{"compound": "isolated Si⁰–Co⁰ atom pair", "system": "spin-polarized (unrestricted), lowest state found", "method": "scalar-relativistic r2SCAN", "net number of unpaired spins (0.5 Å apart)": 3, "net number of unpaired spins (0.6 Å apart)": 3, "net number of unpaired spins (0.7 Å apart)": 3, "net number of unpaired spins (0.8 Å apart)": 3, "net number of unpaired spins (0.9 Å apart)": 1, "net number of unpaired spins (1 Å apart)": 1}
{"compound": "isolated H⁰–Xe⁰ atom pair", "system": "spin-polarized (unrestricted), lowest state found", "method": "scalar-relativistic r2SCAN", "net number of unpaired spins (0.6 Å apart)": 1, "net number of unpaired spins (0.7 Å apart)": 1, "net number of unpaired spins (0.8 Å apart)": 1, "net number of unpaired spins (0.9 Å apart)": 1, "net number of unpaired spins (1 Å apart)": 1, "net number of unpaired spins (1.1 Å apart)": 1}